First-principles data

Q: What does r2SCAN+DMFT at 600 K with J = 0.88 eV and a fixed double counting give for MnCoAl2 in I4/mmm (j: 0.88, double counting: fixed, bands: r2scan, kelvin: 600)?
A: The resistivity's change with a tenth of the assumed scattering rate is 16 %, the paramagnet's power factor at 600 K by DMFT is 0.5 μW/(cm K²) and the paramagnet's electronic thermal conductivity at 600 K by DMFT is 11.6 W/(m K).

Task: estimate the r2SCAN+DMFT at 600 K with a fixed double counting result for Heusler Co2ZrAl.
Answer: resistivity's change with a tenth of the assumed scattering rate 44 % and paramagnet's electronic thermal conductivity at 600 K by DMFT 12.7 W/(m K)

Q: What does r2SCAN+DMFT at 600 K with U = 7.5 eV and a fixed double counting give for CsCr2Se4 in #10 (u: 7.5, double counting: fixed, bands: r2scan, kelvin: 600)?
A: The resistivity's change with a tenth of the assumed scattering rate is 44 % and the paramagnet's electronic thermal conductivity at 600 K by DMFT is 4.0 W/(m K).

Q: What does r2SCAN+DMFT at 600 K with a fixed double counting give for inverse Heusler Fe2CoAl?
A: The resistivity's change with a tenth of the assumed scattering rate is 1 %, the paramagnet's power factor at 600 K by DMFT is 1.3 μW/(cm K²) and the paramagnet's electronic thermal conductivity at 600 K by DMFT is 7.3 W/(m K).